Computed values

A nearest-neighbor H_i–F_i pair in α-quartz SiO2 (P3221, no. 154) (overall spin moment 1 μB when the defect charge is +1, 0 μB when it is 0, metastable arrangement when it is 0) was studied in HSE06, where its mass-weighted displacement ΔQ between charge states +1 and 0 equals 2.34 amu^½ Å and its ΔR_max between charge states +1 and 0 equals 0.22 Å.

Sb(SiMe3)3 adsorbed on hydroxylated α-Al2O3(0001), with 15.3 bridging OH per nm² (0.73 intact molecules per nm²) was studied in r2SCAN+rVV10 (remark: not checked against measurements), where its adsorption energy (negative if bound) equals -0.97 eV.

Within RPBE//rev-vdW-DF2, SiBrI2* → SiI2* + Br* on the Si-terminated TaSi2(10-12) surface (remark: not checked against measurements) is found to have a reaction energy with each species adsorbed separately of -0.22 eV.

anatase (TiO2)_8 containing 2 substitutional Hf at Ti positions (model: one quasi-random cell, geometry: stress-free, space group: C2/m, axes: ideal anatase with a ≤ b, single domain, 0 K, fixed strain) was studied in LDA (remark: the same calculation in r2SCAN+rVV10 missed its lab check; functionals give different space groups), where its mean static dielectric constant ε_0 equals 46.6, its static relative permittivity along the a axis equals 73.3, its ε_b(0) equals 44.3 and its ε_c(0) equals 22.2.

ruthenium solute at the Σ5 (310)[001] coincidence-site-lattice symmetric tilt boundary in bcc molybdenum (1 solute atom per 0.78 nm²) was studied in PBEsol (remark: the same calculation in r2SCAN missed its lab check), where its segregation energy at the most stable site, relative to a substitutional site in bulk Mo (negative = favorable segregation) equals -0.66 eV.

Within r2SCAN-D4//ωB97X-D3(BJ), the gas-phase dissociative ionization e⁻ + nBuOH → CH3CH2CH2CH2O + H⁺ + 2 e⁻ (parent molecule: 1-butanol) is found to have a 0 K thermochemical limit for the reaction of 17.73 eV.

Within r2SCAN+rVV10//rev-vdW-DF2, the reaction CH3OH* → CH2OH* + H* on Ru(0001) precovered with 1.3 PhEt per nm² (1.59 nm² cell, PhEt: ethylbenzene) (remark: the same calculation in rev-vdW-DF2 missed its lab check on clean surfaces' barriers; the clean surface's cell may differ in width) is found to have a TS energy shift, covered minus clean surface, gas-referenced of 0.26 eV.

The reaction Mg(C5H5)2(g) + NH2* → NH(MgC5H5)* + C5H6(g) (exchange with a surface group; the two bonds swap partners) at a surface Ga atom on otherwise H-covered Al0.25Ga0.75N(0001) (H on three top atoms in four, a neighbouring Ga bears H, 1.04 nm² cell) was studied in r2SCAN+rVV10 (remark: one random arrangement of the alloy; the surface rearranged as it relaxed), where its zero-point vibrational energy (ZPVE) correction to the reaction energy between separated reactants and separated products equals -0.07 eV.

The ligand transfer Cl* + H(Me2amd) → Me2amd* + HCl (Me2amd = N,N'-dimethylacetamidinate), which hands Me2amd to a top Mg atom (originally bonded to 5 Cl) on (10-14) surface of MgCl2 (A = 1.56 nm² per surface cell) was studied in r2SCAN+rVV10 (remark: the saddle may be that of another motion), where its interatomic N-Mg distance in the activated complex (bond made by the reaction) equals 2.05 Å, its interatomic H-Cl distance in the activated complex (bond made by the reaction) equals 1.31 Å, its r(H-N) at the TS, bond broken equals 4.25 Å, its r(Cl-Mg) at the TS, bond broken equals 2.83 Å and its ν_imag of the transition state (lower bound) equals 156 cm^-1.

oxygen vacancy in amorphous In–Ga–Zn–O (In:Ga:Zn = 3:2:1) (model 1 (174 atoms/cell), Fermi level at E_C, reservoir ½O2) was studied in HISS (remark: a learned potential made the glass; not checked against measurements; the highest saddle's energy is only estimated), where its ΔE_f(min) + ΔE_m(long-range) for charge state +2 equals 4.72 eV.

Within PBEsol, La,Ti-codoped m-Hf0.5Zr0.5O2 (P21/c), 12.5% La and 6.25% Ti per cation site, compensating V_O on 3.12% of O sites (fully relaxed, single Hf13Zr13La4Ti2O62 SQS) (remark: not checked against measurements) is found to have a shortest edge length of the pseudo-cubic unit cell of 5.162 Å, a median of the three pseudocubic lattice parameters of 5.207 Å and a longest pseudocubic lattice parameter of 5.334 Å.

Within r2SCAN-D4/SMD//B3LYP-D4 with no outer waters, the aqueous conversion of [Sn(C2H4NO2)(H2O)2]⁺ (distorted seesaw, singlet, ligand bound by 1 amine N and 1 carboxyl O) to [Sn(C2H5NO2)(OH)(H2O)2]⁺ (seesaw, singlet, ligand bound by 1 carboxyl O, protonated at amine N) (balanced by liquid water; ligand, in any protonation state: glycinate) (remark: not checked against measurements) is found to have a ΔG° at 25 °C of 4.1 kJ/mol.

Within r2SCAN+rVV10, monoclinic (P21/c) Hf0.5Zr0.5O2 with Gd on 6.25% of the cation sites and compensating vacancies on 1.56% of the O sites (clamped to the polar phase's (111) plane at +3% biaxial strain, in its own lowest orientation, one quasi-random Hf15Zr15Gd2O63 cell) is found to have an effective coordination number (ECN) of O of 3.3 and an average bond length of O of 2.136 Å.

Within ωB97X-D3(BJ), gaseous RuMeF⁻ (quartet, anion of: fluoro(methyl)ruthenium) (remark: a structure keeps a stray imaginary mode) is found to have a net Hirshfeld charge on the Ru atom of -0.07 e, a net Hirshfeld charge on the Me ligand of -0.45 e, a net Hirshfeld charge on the F atom of -0.48 e, a spin population (Hirshfeld) of the ruthenium atom of 2.82, a Hirshfeld spin on the Me ligand of 0.07 and a spin population (Hirshfeld) of the fluorine atom of 0.11.

initially clean AlN(10-10) with 1.1 adsorbed HF molecules per nm² (A = 0.93 nm² per surface cell) was studied in HSE06//r2SCAN+rVV10, where its HOMO level of the slab's upper half relative to vacuum equals -6.68 eV and its lowest empty level of the top half of the slab, measured from vacuum equals -2.57 eV.

Within B2GP-PLYP-D3(BJ)//ωB97X-D3(BJ), the gas-phase ion-pair formation e⁻ + GeCl3(OiPr) → GeCl3⁻ + OiPr⁺ (rearranged) + e⁻ (remark: not checked against measurements) is found to have a 0 K thermochemical limit for the reaction of 5.61 eV.